First-principles data

Formula & Space group & Functional & Result \\
\hline
CoCr₂TiO₆ & R3, no. 146 & r²SCAN+U & bulk modulus 216 GPa \\
Sr₂LaAgSe₄ & P2/m, no. 10 & r²SCAN+rVV10 shifted to the HSE06 gap & calculated onset above band gap 1.16 eV; onset of direct absorption at 10 per μm 3.29 eV; direct absorption at 589 nm 0.00 per μm; efficiency of an ideal solar cell 0.5 μm thick by direct absorption 4.5 % \\
Rb₂NbOCl₅ & I4mm, no. 107 & r²SCAN+rVV10 & density 3.19 g/cm³ \\
MnPd9Zn2 & P4/mmm & r2SCAN & nearest neighbours (Pd–Zn) 2.72 Å; nearest neighbours (Pd–Pd) 2.73 Å; nearest neighbours (Mn–Pd) 2.74 Å \\
BaCr₂H₆ & Cmmm, no. 65 & r2SCAN & electron effective mass 1.10 m_e \\
LiBrF₆ & C2/m, no. 12 & r²SCAN+rVV10 & electrons per atom (filled shells, Br 4p) 2.2; band centre from the valence band top (filled shells, Br 4p) -7.17 eV; electrons per atom (filled shells, F 2p) 5.4; band centre from the valence band top (filled shells, F 2p) -2.73 eV \\
BaNi₂S₄ & P2₁/m, no. 11 & r2SCAN & elastic constant (C11) 110 GPa; elastic constant (C12) 39.2 GPa; elastic constant (C13) 44.4 GPa; elastic constant (C22) 132 GPa; elastic constant (C23) 29.5 GPa; elastic constant (C33) 64.3 GPa \\
Hf₃CrNi₁₂ & P4/mmm, no. 123 & r2SCAN & mean Bader basin volume (Hf) 11.9 Å³; mean Bader basin volume (Cr) 10.0 Å³; mean Bader basin volume (Ni) 12.5 Å³ \\
Y₆TaO₁₂ & R3̄, no. 148 & r2SCAN & calculated least direct gap 0.68 eV; calculated band gap with spin-orbit coupling 0.63 eV \\
MgMnCo & P4mm, no. 99 & r2SCAN & plasma frequency 2.48 eV; rms Fermi velocity 2.47 ×10⁵ m/s; resistivity times mean free path 24.8 ×10⁻¹⁶ Ω m²; lowest plasma frequency 0.45 eV; highest plasma frequency 3.02 eV; resistivity times mean free path along best axis 16.8 ×10⁻¹⁶ Ω m² \\
YZn₄ & Cmcm, no. 63 & r2SCAN & reflectance (450 nm) 44 %; reflectance (550 nm) 43 %; reflectance (633 nm) 68 %; reflectance (650 nm) 71 % \\
Sr₃Ag₂ & P4/mbm, no. 127 & r2SCAN & plasma frequency 2.57 eV; rms Fermi velocity 3.34 ×10⁵ m/s; resistivity times mean free path 27.9 ×10⁻¹⁶ Ω m²; lowest plasma frequency 2.46 eV; highest plasma frequency 2.77 eV; resistivity times mean free path along best axis 26.8 ×10⁻¹⁶ Ω m² \\